{"formula": "the reaction HCN* → CN* + H* on Ru(0001)", "xc": "rev-vdW-DF2", "remark": "this method missed its lab check", "transition-state energy relative to the adsorbed reactant [eV]": 0.75, "energy of the activated complex relative to the reactant in the gas phase [eV]": -1.29}